PbB2ZrO6 [R-3] / MACE-MPA-0 (machine-learned potential) / polycrystalline shear modulus in the Voigt-Reuss-Hill approximation: 42.89 GPa / VRH-averaged elastic modulus E: 112.9 GPa / elastic stiffness coefficient c11: 211.1 GPa / elastic stiffness coefficient c12: 77.69 GPa / elastic stiffness coefficient c13: 72.90 GPa / elastic stiffness coefficient c33: 106.2 GPa
NbW4V5 [P4/mmm], on the lattice of NbW4Mo5 / PET-OMat-S (machine-learned potential) / polycrystalline shear modulus in the Voigt-Reuss-Hill approximation: 32.16 GPa / VRH-averaged elastic modulus E: 90.76 GPa / elastic stiffness coefficient c11: 245.9 GPa / elastic stiffness coefficient c12: 137.4 GPa / elastic stiffness coefficient c13: 131.3 GPa / elastic stiffness coefficient c33: 241.7 GPa